{"compound": "a-Si–P–O (25.8 at.% Si, 6.5 at.% P and 67.7 at.% O)", "method": "r²SCAN+rVV10", "remark": "a learned potential made the glass", "density ρ [g/cm³]": 2.299, "elastic modulus [GPa]": 60.2, "average cation coordination number": 4.03, "average distance between bonded atoms [Å]": 1.606, "ΔE_f [eV per atom]": -2.80}
{"compound": "a-GeSbSe (atomic ratio Ge:Sb:Se = 6:34:60)", "method": "r²SCAN+rVV10", "remark": "a learned potential made the glass", "density ρ [g/cm³]": 4.990, "elastic modulus [GPa]": 19.3, "average CN": 2.54, "average distance between bonded atoms [Å]": 2.595, "ΔE_f [eV per atom]": -0.193}
{"compound": "a-Hf–Al–Lu–Si–O (13.8 at.% Hf, 10.5 at.% Al, 6.9 at.% Lu, 5.1 at.% Si and 63.8 at.% O)", "method": "r²SCAN+rVV10", "remark": "a learned potential made the glass", "density ρ [g/cm³]": 6.855, "elastic modulus [GPa]": 131, "average cation coordination number": 5.46, "average distance between bonded atoms [Å]": 2.013, "ΔE_f [eV per atom]": -3.49}
{"compound": "a-Zn–Mg–Ga–Al–O (27 at.% Zn, 9.5 at.% Mg, 6.6 at.% Ga, 4.3 at.% Al and 52.7 at.% O)", "method": "r²SCAN+rVV10", "remark": "a learned potential made the glass", "density ρ [g/cm³]": 4.730, "elastic modulus [GPa]": 104, "average cation coordination number": 4.29, "average distance between bonded atoms [Å]": 1.959, "ΔE_f [eV per atom]": -2.04}
{"compound": "a-Al–Si–Ba–O (20.9 at.% Al, 10.7 at.% Si, 7.9 at.% Ba and 60.6 at.% O)", "method": "r²SCAN+rVV10", "remark": "a learned potential made the glass", "density ρ [g/cm³]": 3.361, "elastic modulus [GPa]": 74.1, "average cation coordination number": 4.82, "average distance between bonded atoms [Å]": 2.085, "ΔE_f [eV per atom]": -3.20}
{"compound": "a-Al–P–O (25 at.% Al, 10.7 at.% P and 64.3 at.% O)", "method": "r²SCAN+rVV10", "remark": "a learned potential made the glass", "density ρ [g/cm³]": 2.866, "elastic modulus [GPa]": 107, "average cation coordination number": 4.38, "average distance between bonded atoms [Å]": 1.724, "ΔE_f [eV per atom]": -2.95}
{"compound": "a-GeSiTeSe (atomic ratio Ge:Si:Te:Se = 22:6:43.9:28.1)", "method": "a learned potential", "density ρ [g/cm³]": 4.689, "number of atoms per unit volume [atoms/nm³]": 29.45, "mean coordination number (MCN)": 2.613}
{"compound": "amorphous FeSiB alloy (atomic ratio Fe:Si:B = 77:9:14)", "method": "r²SCAN", "remark": "a learned potential made the glass", "density ρ [g/cm³]": 7.120, "average CN": 12.2, "average distance between bonded atoms [Å]": 2.501, "ΔE_f [eV per atom]": -0.0129}
{"compound": "amorphous Si61La23Al16 oxide", "method": "a learned potential", "density ρ [g/cm³]": 3.303, "number of atoms per unit volume [atoms/nm³]": 67.80, "average cation coordination number": 4.684}
{"compound": "a-Ti–Hf–O (28.3 at.% Ti, 5 at.% Hf and 66.7 at.% O)", "method": "r²SCAN+rVV10", "remark": "a learned potential made the glass", "density ρ [g/cm³]": 4.767, "elastic modulus [GPa]": 123, "average cation coordination number": 5.71, "average distance between bonded atoms [Å]": 1.968, "ΔE_f [eV per atom]": -3.36}
{"compound": "a-Sn–Mg–Ga–Zn–O (21.2 at.% Sn, 8 at.% Mg, 6.1 at.% Ga, 2.7 at.% Zn and 62.1 at.% O)", "method": "r²SCAN+rVV10", "remark": "a learned potential made the glass", "density ρ [g/cm³]": 5.837, "elastic modulus [GPa]": 132, "average cation coordination number": 5.39, "average distance between bonded atoms [Å]": 2.035, "ΔE_f [eV per atom]": -1.98}
{"compound": "a-SiAsTe (atomic ratio Si:As:Te = 26:43:31)", "method": "r²SCAN+rVV10", "remark": "a learned potential made the glass", "density ρ [g/cm³]": 4.408, "elastic modulus [GPa]": 24.8, "average CN": 2.96, "average distance between bonded atoms [Å]": 2.489, "ΔE_f [eV per atom]": 0.0590}
{"compound": "a-InSbSe (atomic ratio In:Sb:Se = 16:11:73)", "method": "r²SCAN+rVV10", "remark": "a learned potential made the glass", "density ρ [g/cm³]": 5.095, "elastic modulus [GPa]": 21.9, "average distance between bonded atoms [Å]": 2.610, "ΔE_f [eV per atom]": -0.235}
{"compound": "a-GeTe (atomic ratio Ge:Te = 23:77)", "method": "r²SCAN+rVV10", "remark": "a learned potential made the glass", "density ρ [g/cm³]": 5.397, "elastic modulus [GPa]": 19.4, "average CN": 2.58, "average distance between bonded atoms [Å]": 2.701, "ΔE_f [eV per atom]": 0.0761}
{"compound": "a-Si–Y–Al–O–N (22.8 at.% Si, 11.6 at.% Y, 5.6 at.% Al, 37.2 at.% O and 22.8 at.% N)", "method": "a learned potential", "density ρ [g/cm³]": 3.587, "number of atoms per unit volume [atoms/nm³]": 78.89, "average cation coordination number": 4.787}
{"compound": "a-GeSiSe (atomic ratio Ge:Si:Se = 17:42:41)", "method": "r²SCAN+rVV10", "remark": "a learned potential made the glass", "density ρ [g/cm³]": 3.698, "elastic modulus [GPa]": 44.5, "average CN": 3.17, "average distance between bonded atoms [Å]": 2.366, "ΔE_f [eV per atom]": -0.132}
{"compound": "a-Ti–Nb–O (27.6 at.% Ti, 4.9 at.% Nb and 67.5 at.% O)", "method": "r²SCAN+rVV10", "remark": "a learned potential made the glass", "density ρ [g/cm³]": 4.113, "elastic modulus [GPa]": 123, "average cation coordination number": 5.69, "average distance between bonded atoms [Å]": 1.948, "ΔE_f [eV per atom]": -3.21}
{"compound": "a-Si–Mg–Al–O (15.1 at.% Si, 13.5 at.% Mg, 11.1 at.% Al and 60.3 at.% O)", "method": "r²SCAN+rVV10", "remark": "a learned potential made the glass", "density ρ [g/cm³]": 2.783, "elastic modulus [GPa]": 101, "average cation coordination number": 4.41, "average distance between bonded atoms [Å]": 1.826, "ΔE_f [eV per atom]": -3.05}
{"compound": "a-GeAsSe (atomic ratio Ge:As:Se = 20:26:54)", "method": "r²SCAN+rVV10", "remark": "a learned potential made the glass", "density ρ [g/cm³]": 4.294, "elastic modulus [GPa]": 18.0, "average CN": 2.67, "average distance between bonded atoms [Å]": 2.415, "ΔE_f [eV per atom]": -0.107}
{"compound": "a-Al–Mg–Zr–Si–O–N (20.9 at.% Al, 10.4 at.% Mg, 6.7 at.% Zr, 3.8 at.% Si, 49.5 at.% O and 8.7 at.% N)", "method": "r²SCAN+rVV10", "remark": "a learned potential made the glass", "density ρ [g/cm³]": 3.502, "elastic modulus [GPa]": 136, "average cation coordination number": 4.68, "average distance between bonded atoms [Å]": 1.922, "ΔE_f [eV per atom]": -2.89}
{"compound": "a-GeSbTeSe (atomic ratio Ge:Sb:Te:Se = 17:27:50:6)", "method": "r²SCAN+rVV10", "remark": "a learned potential made the glass", "density ρ [g/cm³]": 5.618, "elastic modulus [GPa]": 21.2, "average CN": 2.71, "average distance between bonded atoms [Å]": 2.782, "ΔE_f [eV per atom]": 0.00226}
{"compound": "a-Al–Si–Sc–O (20 at.% Al, 15.2 at.% Si, 1.8 at.% Sc and 63 at.% O)", "method": "a learned potential", "density ρ [g/cm³]": 2.599, "number of atoms per unit volume [atoms/nm³]": 76.15, "average cation coordination number": 4.262}
{"compound": "a-Ti–Hf–Al–O (16.3 at.% Ti, 10.4 at.% Hf, 8 at.% Al and 65.3 at.% O)", "method": "r²SCAN+rVV10", "remark": "a learned potential made the glass", "density ρ [g/cm³]": 5.618, "elastic modulus [GPa]": 144, "average cation coordination number": 5.71, "average distance between bonded atoms [Å]": 1.978, "ΔE_f [eV per atom]": -3.41}
{"compound": "amorphous Si24Ge15Sb10Se51", "method": "r²SCAN+rVV10", "remark": "a learned potential made the glass", "density ρ [g/cm³]": 4.044, "elastic modulus [GPa]": 23.2, "average CN": 2.89, "average distance between bonded atoms [Å]": 2.414, "ΔE_f [eV per atom]": -0.223}
{"compound": "amorphous ZrAlCu alloy (atomic ratio Zr:Al:Cu = 72:16:12)", "method": "r²SCAN", "remark": "a learned potential made the glass", "density ρ [g/cm³]": 6.217, "average CN": 12.2, "average distance between bonded atoms [Å]": 3.080, "ΔE_f [eV per atom]": -0.0944}
{"compound": "a-Zr–La–Al–O (16.8 at.% Zr, 10.3 at.% La, 9.5 at.% Al and 63.4 at.% O)", "method": "r²SCAN+rVV10", "remark": "a learned potential made the glass", "density ρ [g/cm³]": 5.272, "elastic modulus [GPa]": 117, "average cation coordination number": 6.14, "average distance between bonded atoms [Å]": 2.201, "ΔE_f [eV per atom]": -3.59}
{"compound": "amorphous Si66Ba18Al16 oxynitride with 59% N", "method": "r²SCAN+rVV10", "remark": "a learned potential made the glass", "density ρ [g/cm³]": 3.532, "elastic modulus [GPa]": 127, "average cation coordination number": 4.66, "average distance between bonded atoms [Å]": 2.073, "ΔE_f [eV per atom]": -1.92}
{"compound": "a-Si–Al–La–O (26.7 at.% Si, 4.5 at.% Al, 3.5 at.% La and 65.3 at.% O)", "method": "r²SCAN+rVV10", "remark": "a learned potential made the glass", "density ρ [g/cm³]": 2.807, "elastic modulus [GPa]": 72.6, "average cation coordination number": 4.31, "average distance between bonded atoms [Å]": 1.800, "ΔE_f [eV per atom]": -3.07}
{"compound": "a-Zr–Hf–O–N (21.9 at.% Zr, 15.8 at.% Hf, 36.1 at.% O and 26.2 at.% N)", "method": "r²SCAN+rVV10", "remark": "a learned potential made the glass", "density ρ [g/cm³]": 7.425, "elastic modulus [GPa]": 160, "average cation coordination number": 6.03, "average distance between bonded atoms [Å]": 2.147, "ΔE_f [eV per atom]": -2.81}
{"compound": "amorphous Si50Sr20Ca16Y14 oxide", "method": "r²SCAN+rVV10", "remark": "a learned potential made the glass", "density ρ [g/cm³]": 3.500, "elastic modulus [GPa]": 72.3, "average cation coordination number": 5.36, "average distance between bonded atoms [Å]": 2.151, "ΔE_f [eV per atom]": -3.29}
{"compound": "amorphous Zr69Si31", "method": "r²SCAN", "remark": "a learned potential made the glass", "density ρ [g/cm³]": 5.889, "average CN": 12.0, "average distance between bonded atoms [Å]": 3.071, "ΔE_f [eV per atom]": -0.514}
{"compound": "a-Al–B–O–N (34.2 at.% Al, 8.5 at.% B, 43.5 at.% O and 13.7 at.% N)", "method": "r²SCAN+rVV10", "remark": "a learned potential made the glass", "density ρ [g/cm³]": 2.854, "elastic modulus [GPa]": 144, "average cation coordination number": 4.09, "average distance between bonded atoms [Å]": 1.765, "ΔE_f [eV per atom]": -2.60}